Computed values

crystal, space group, method, result
Ta2Ca4O9, P2_1/c, r2SCAN meta-GGA, average frequency weighted by the Ca partial VDOS 223 cm-1; average frequency weighted by the Ta partial VDOS 177 cm-1; average frequency weighted by the O partial VDOS 421 cm-1
PtSrAs, P6_3/mmc, r2SCAN meta-GGA, average frequency weighted by the Sr partial VDOS 106 cm-1; average frequency weighted by the Pt partial VDOS 82 cm-1; average frequency weighted by the As partial VDOS 153 cm-1
gadolinium(III) fluoride, Pnma, r2SCAN meta-GGA, average frequency weighted by the Gd partial VDOS 145 cm-1; average frequency weighted by the F partial VDOS 290 cm-1
Y2Pd2In, P4/mbm, r2SCAN meta-GGA, average frequency weighted by the Y partial VDOS 125 cm-1; average frequency weighted by the Pd partial VDOS 100 cm-1; average frequency weighted by the In partial VDOS 89 cm-1
Sc4Ir7Si6, Im-3m, r2SCAN meta-GGA, average frequency weighted by the Sc partial VDOS 195 cm-1; average frequency weighted by the Ir partial VDOS 136 cm-1; average frequency weighted by the Si partial VDOS 333 cm-1
CuSn(NH3)2(OH)6, P-1, r2SCAN+rVV10, average frequency weighted by the N partial VDOS 593 cm-1; average frequency weighted by the H partial VDOS 1709 cm-1; average frequency weighted by the Cu partial VDOS 193 cm-1; average frequency weighted by the Sn partial VDOS 195 cm-1; average frequency weighted by the O partial VDOS 412 cm-1
C15 Ni2Ca, -, r2SCAN meta-GGA, average frequency weighted by the Ca partial VDOS 191 cm-1; average frequency weighted by the Ni partial VDOS 161 cm-1
Cd2Na14O9, P-3, r2SCAN meta-GGA, average frequency weighted by the Na partial VDOS 206 cm-1; average frequency weighted by the Cd partial VDOS 129 cm-1; average frequency weighted by the O partial VDOS 320 cm-1
Cu3PtO6, R3, r2SCAN meta-GGA, average phonon frequency ⟨ω⟩ 354 cm-1; equivalent Debye temperature for the first phonon frequency moment 679 K; widest gap in the phonon density of states 0 cm-1; zero-point vibrational energy 65.8 meV per atom; constant-volume specific heat capacity at 298 K 0.399 J/g·K
ULaO2Cl2, P4mm, r2SCAN+U, average frequency weighted by the La partial VDOS 137 cm-1; average frequency weighted by the U partial VDOS 100 cm-1; average frequency weighted by the O partial VDOS 365 cm-1; average frequency weighted by the Cl partial VDOS 158 cm-1
lithium formate monohydrate, Pna2_1, r2SCAN+rVV10, average frequency weighted by the Li partial VDOS 442 cm-1; average frequency weighted by the H partial VDOS 1669 cm-1; average frequency weighted by the C partial VDOS 908 cm-1; average frequency weighted by the O partial VDOS 438 cm-1
D024 Pd3Ti, P6_3/mmc, r2SCAN meta-GGA, average frequency weighted by the Ti partial VDOS 178 cm-1; average frequency weighted by the Pd partial VDOS 149 cm-1
Ge2O3, R-3, r2SCAN+rVV10, average frequency weighted by the Ge partial VDOS 237 cm-1; average frequency weighted by the O partial VDOS 484 cm-1
Nd2WO6, P212121, r2SCAN meta-GGA, average frequency weighted by the Nd partial VDOS 140 cm-1; average frequency weighted by the W partial VDOS 190 cm-1; average frequency weighted by the O partial VDOS 433 cm-1
Sn3Bi2Se6, R-3m, r2SCAN+rVV10, average frequency weighted by the Bi partial VDOS 71 cm-1; average frequency weighted by the Sn partial VDOS 77 cm-1; average frequency weighted by the Se partial VDOS 113 cm-1
Fe6Ge2Si, P-62m, r2SCAN meta-GGA, average frequency weighted by the Fe partial VDOS 198 cm-1; average frequency weighted by the Ge partial VDOS 189 cm-1; average frequency weighted by the Si partial VDOS 377 cm-1
FeMnB3, Cmcm, r2SCAN meta-GGA, average frequency weighted by the Mn partial VDOS 224 cm-1; average frequency weighted by the Fe partial VDOS 239 cm-1; average frequency weighted by the B partial VDOS 613 cm-1
monoclinic iron(III) arsenate, P2_1/c, r2SCAN+U, average frequency weighted by the Fe partial VDOS 263 cm-1; average frequency weighted by the As partial VDOS 329 cm-1; average frequency weighted by the O partial VDOS 462 cm-1
CoEr6Br10, P-1, r2SCAN+rVV10, average phonon frequency ⟨ω⟩ 113 cm-1; equivalent Debye temperature for the first phonon frequency moment 217 K; widest gap in the phonon density of states 70 cm-1; zero-point vibrational energy 21.1 meV per atom; constant-volume specific heat capacity at 298 K 0.221 J/g·K
MnDy2BaO5, Pnma, r2SCAN+U, average frequency weighted by the Ba partial VDOS 93 cm-1; average frequency weighted by the Dy partial VDOS 144 cm-1; average frequency weighted by the Mn partial VDOS 233 cm-1; average frequency weighted by the O partial VDOS 367 cm-1
V3OF5, C2/m, r2SCAN+U, average phonon frequency ⟨ω⟩ 304 cm-1; equivalent Debye temperature for the first phonon frequency moment 583 K; widest gap in the phonon density of states 0 cm-1; zero-point vibrational energy 56.5 meV per atom; constant-volume specific heat capacity at 298 K 0.700 J/g·K
CuAg2P2O7, C2/c, r2SCAN meta-GGA, average frequency weighted by the Ag partial VDOS 88 cm-1; average frequency weighted by the Cu partial VDOS 208 cm-1; average frequency weighted by the P partial VDOS 623 cm-1; average frequency weighted by the O partial VDOS 502 cm-1
Na2UTe2O10, C2/m, r2SCAN meta-GGA, average frequency weighted by the Na partial VDOS 158 cm-1; average frequency weighted by the U partial VDOS 154 cm-1; average frequency weighted by the Te partial VDOS 246 cm-1; average frequency weighted by the O partial VDOS 438 cm-1
high-temperature monoclinic bismuth orthophosphate, -, r2SCAN meta-GGA, average frequency weighted by the Bi partial VDOS 100 cm-1; average frequency weighted by the P partial VDOS 633 cm-1; average frequency weighted by the O partial VDOS 480 cm-1